[MS2] (11-20) rhombohedral AlBiO3 surface in No. 161, 10.8-Å-thick slab: IP = 5.82 eV
[PBE+D3] LaLuO3 in P3m1, (11-20) surface, 7.5 Å film: IP = 4.06 eV
[PBE+D4] anti-Ruddlesden-Popper Sr4Sb2O in I4/mmm, (100) surface, 9.9 Å film: IP = 2.71 eV
[GGA-PBE] BiSnSbS4, atomically thin sheet (remark: doubtful): IP = 5.86 eV
[GGA-PBE] (001) monoclinic zirconium dioxide surface in No. 14, 7.8-Å-thick slab: IP = 7.09 eV
[r²SCAN] SrS, (001) film, about 9 Å thick, with Ba for the outermost Sr: IP = 3.69 eV
[HSE06@PBE] stishovite (SiO2) in P42/mnm, (001) surface, 5.4 Å film: IP = 9.33 eV [experiment: SiO2 (amorphous): ionisation energy 9.4 eV]
[GGA-PBEsol] Ag2GeS3 in Cmc21, (100) surface, 5.8 Å film: IP = 5.70 eV
[PW91] K3SbS4 (potassium thioantimonate) in No. 217, (001) facet, 7.7-Å-thick slab: IP = 5.57 eV
[HSE06@PBE] Bi2Te3 (bismuth(III) telluride) in No. 166, atomically thin sheet, layer count 2: IP = 5.06 eV [experiment: Bi2Te3 (R-3m): ionisation energy 5.3 eV (photoemission threshold)]
[PBE+D3(BJ)] alpha-stannous oxide, atomically thin sheet, layer count 4: IP = 4.20 eV [experiment: SnO (P4/nmm): ionisation energy 4.65 eV (film, p-type, measured in air, photoelectron spectroscopy in air)]
[rSCAN] SiS2 (silicon disulfide) in No. 137, atomically thin sheet, layer count 2: IP = 5.92 eV
[GGA-PBE] Ge5Si in Imm2, (010) surface, 6.1 Å film, hydrogen-capped: IP = 4.75 eV
[PBE0@PBE] (010) SnSi2Ge3 surface in No. 44, H-passivated thin film, t = 6.1 Å: IP = 4.92 eV
[r²SCAN] LiBC5 in Amm2, (010) surface, 11.5 Å film: IP = 5.33 eV
[GGA-PBE] ScAlN2 in P4/mmm, (110) surface, 8.5 Å film: IP = 3.52 eV
[HSE06@PBE] Si4H, atomically thin sheet: IP = 5.10 eV
[GGA-PBE] (0001) Cu3InO2 surface in No. 166, 13.1-Å-thick slab: IP = 4.32 eV
[GGA-PBEsol] (010) ZnMnCdTe3 surface in No. 44, 6.6-Å-thick slab: IP = 4.62 eV
[GGA-PBE] (110) ordered Sn0.5Ge0.5O2 surface in No. 109, 9.4-Å-thick slab: IP = 7.94 eV
[SCAN] (100) ordered Ga0.5Al0.5P surface in No. 115, 17.5-Å-thick slab: IP = 5.78 eV
[GGA-PBE] HfS2 (hafnium disulphide), atomically thin sheet: IP = 7.01 eV
[GGA-PBEsol] (001) α-cristobalite germania surface, 9.0-Å-thick slab: IP = 8.07 eV
[LAK] LuNbO4 (lutetium niobate) in No. 4, (001) facet, 5.3-Å-thick slab: IP = 4.15 eV
[HSEsol] (110) ordered HgSe0.5Te0.5 surface in No. 26, 7.8-Å-thick slab: IP = 5.59 eV
[PBE+D3] (001) rock-salt rubidium chloride surface in No. 225, 16.3-Å-thick slab: IP = 6.03 eV
[rVV10] BAs (boron arsenide) in No. 42, atomically thin sheet, 1 layer thick: IP = 4.97 eV
[HSE06+D3(BJ)] Sb4TeS5, sheet (remark: doubtful): IP = 5.31 eV
[HSE06@PBE] (001) B1 zinc(II) oxide surface, 10.7-Å-thick slab: IP = 6.50 eV [experiment: ZnO (P63mc): ionisation energy 7.47 eV]
[GGA-PBE] (11-20) CeAg2As2 surface in No. 164, 6.5-Å-thick slab: IP = 4.19 eV
[DFT-LDA] InGaAlP3 in Cm, (010) surface, 3.9 Å film: IP = 5.89 eV
[PBE+D3(BJ)] ordered GaTe0.5Se0.5 in No. 160, atomically thin sheet, layer count 3 (remark: doubtful): IP = 4.45 eV